r2SCAN+rVV10 predicts that the Cd(As) defect in α-As2Te3 [C2/m, monoclinic] (4i Wyckoff site, 6 Te neighbours, mean distance 2.87 Å) has a Cd–Te nearest-neighbour bond length for charge -1 of 2.88 Å and a distance of the Cd atom from the lattice site, charge -1 of 0.19 Å.
r2SCAN+rVV10 + spin-orbit coupling predicts that an adatom of Cr on free-standing monolayer 1T-SnS2 (remark: the adatom has sunk in, nearly as a split interstitial; such values missed their lab check) has a (0/+) donor level above the valence band of 1.05 eV, a (0/+) donor level below the conduction band of 0.90 eV and a vacuum-referenced (+1/0) charge transition level of -6.06 eV.
vdW-DF2 gives Ni(100) with adsorbed O2 and no other surface species or termination layer (coverage 1.04 per nm², reacted: split into 2 × O (on Ni), 1 O-O bond opened) (remark: the same calculation in r2SCAN+rVV10 missed its lab check; other products may be lower) a reactive adsorption energy from the gas (negative if exothermic) of -5.09 eV.
r2SCAN+rVV10 gives the reaction O-Sn(NMe2)3* + H2 → O-SnH(NMe2)2* + HNMe2 (co-reactant's ligand exchange; following O-H* + Sn(NMe2)4 → O-Sn(NMe2)3* + HNMe2; the grafted Sn is bonded to one O of the surface) on α-cristobalite SiO2(101) with a single-silanol density of 4.9 nm⁻² (in-plane supercell area of 1.63 nm²) a vacuum-referenced highest occupied level of the reacted slab once any volatile product has desorbed of -5.69 eV, a lowest unoccupied energy level of the product slab with respect to vacuum, without any gaseous by-product of -1.32 eV and a reaction-induced change in the cell's outward surface dipole, with any gaseous byproduct removed, relative to the surface before the step of -0.02 e Å.